Computed values

In the lab, Al6C3N2 (R-3m) shows a density of 3.04 g/cm³. Within r2SCAN, Al6C3N2 [C2/m] is found to have a ρ of 3.06 g/cm^3 and a cohesive energy of the solid of 5.57 eV atom⁻¹.

Within r²SCAN+rVV10, the (010) surface of ZnAlAsS [Pmn21] is found to have a surface formation energy of 0.59 J/m².

the TaRhGa(112̄0) surface [P6₃/mmc] was studied in r2SCAN, where its vacuum work function equals 4.94 eV.

GdFe₃(BO₃)₄ (gadolinium ferroborate) [P3₁21] was studied in r²SCAN+U, where its net magnetization equals 0.00 μB per atom.

The (113) surface of TaPd12In3 [P4/mmm] was studied in r2SCAN, where its surface formation energy equals 1.55 J/m².

Within HSE06, ThP2N4 [C2] is found to have a computed Eg^dir of 3.21 eV.

Within r²SCAN+U, thortveitite (Sc2Si2O7) [C2/m] is found to have a computed band gap Eg of 4.95 eV.

Pr₃BiO₆ [Ia3̄] was studied in HSE06 (remark: 4f levels left out), where its computed Eg^dir equals 3.52 eV.